Calculated properties

[r2SCAN, from the Fermi surface] Mn2Co3Al (space group Cmmm): mean intraband plasma frequency = 3.33 eV